crystal  symmetry  theory  result
SrRhCuSb2  P4/nmm  r2SCAN meta-GGA  calculated E_gap 0.00 eV
Ba2SrPd2  Immm  r2SCAN meta-GGA  magnitude of e²qQ/h at the Sr site 78.9 MHz; highest NQR transition frequency for Sr 13.1 MHz; principal component of the electric field gradient at the palladium site 7.05 ×10²¹ V/m²; electric field gradient asymmetry η at the palladium nucleus 0.91; magnitude of e²qQ/h at the Pd site 112 MHz; highest NQR transition frequency for Pd 30.2 MHz
C20H14SSe  P-1  r2SCAN+rVV10 shifted to the HSE06 gap  threshold energy for direct absorption of 1 per micrometer 4.63 eV; calculated excess of the optical onset over the energy gap 0.12 eV; threshold energy for direct absorption of 10 per micrometer 4.88 eV; α_direct at λ = 589 nm 0.00 per μm; theoretical maximum power conversion efficiency of a 0.5 μm thick solar cell from direct absorption 0.0 %
Sr2Pt2Ga  C2/c  r2SCAN meta-GGA  Fermi-level DOS projected onto Sr 4d orbitals (per eV per Sr atom) 0.17; Fermi-level DOS projected onto Pt 5d orbitals (per eV per Pt atom) 0.10; Fermi-level DOS projected onto Ga 4s orbitals (per eV per Ga atom) 0.018; Fermi-level DOS projected onto Ga 4p orbitals (per eV per Ga atom) 0.46
Rb2Al2O(PO4)2  P-1  r2SCAN meta-GGA  volume per atom 15.5 Å³ per atom
Y3PdPt8  R3m  r2SCAN meta-GGA  Fermi-level DOS including spin-orbit effects 0.76 per eV per atom
Ac3Ga2RhO9  P-3m1  r2SCAN meta-GGA  basal-plane hole effective mass 3.9 m_0; mh* along c 4.4 m_0
Sn2Ge4Te7  R-3m  r2SCAN+rVV10  bare conduction-electron plasma energy Ep 2.30 eV; lowest bare plasma energy over all polarisations 1.49 eV; ħω of the lowest plasmon 16.03 eV; αs (opaque sample) 43 %; visible transmittance T_vis at a film thickness of 10 nm 9 %; hyperbolic bandwidth 0.00 eV
Rb3Ce2ThS6  C2/m  r2SCAN+rVV10  distance between the nearest thorium and sulfur atoms 2.82 Å; distance between the nearest cerium and sulfur atoms 2.90 Å; distance between the nearest rubidium and sulfur atoms 3.31 Å
Cs2RbCr2Br7  I4/mmm  r2SCAN+U+rVV10  mean Cs Bader volume 38.1 Å3; mean Rb Bader volume 28.0 Å3; mean Cr Bader volume 12.1 Å3; mean Br Bader volume 36.2 Å3
Cs4ZnS3  P21/c  r2SCAN+rVV10  principal component of the electric field gradient at the zinc site 15.9 ×10²¹ V/m²; electric field gradient asymmetry η at the zinc nucleus 0.04; magnitude of e²qQ/h at the Zn site 46.9 MHz; highest NQR transition frequency for Zn 14.1 MHz
YPtGeSi  Cmcm  r2SCAN meta-GGA  reflectance (λ = 450 nm) 46 %; reflectance (λ = 550 nm) 48 %; reflectance (λ = 633 nm) 49 %; reflectance (λ = 650 nm) 49 %